First-principles data

La-123 (Ba2LaCu3O7) (Pmmm, orthorhombic), -1.5% biaxial strain in the (001) plane; GGA-PBE; distance from Cu to its farthest first-shell neighbor: 2.278 Å; strain perpendicular to the (001) plane: 1.332 %